First-principles data

Within HSE06@PBE, In2GaP3 (space group No. 119) is found to have a calculated smallest direct gap of 1.610 eV.
Within HSE06 hybrid DFT, an ultrathin sheet of lead selenide (on the lattice of SnSe) is found to have a calculated smallest direct gap of 1.556 eV.